Calculated properties

Q: What does r2SCAN meta-GGA give for K incorporated on the Hf sublattice in 1T-hafnium(IV) telluride (sublattice concentration 1/9) (remark: doubtful: it includes the strain energy of another functional's geometry)?
A: The substitution energy is 3.2 eV.

Task: estimate the DFT-LDA result for Ga substituting for Zn (site 1 of 2) in Sn3ZnO4 (Amm2) (1 in 4) (remark: doubtful: it includes the strain energy of another functional's geometry).
Answer: substitution energy 0.1 eV

Task: estimate the HSE06 hybrid DFT result for Ti substituting for Ir in CuIrS2 (P21/m) (1 in 8) (remark: doubtful: it includes the strain energy of another functional's geometry).
Answer: substitution energy -1.9 eV

Task: estimate the DFT (PBEsol) result for P incorporated on the N sublattice (site 3 of 5) in Y2Sc3In3N8 (yttrium scandium indium nitride) (C2/m) (sublattice concentration 1/16).
Answer: substitution energy 2.5 eV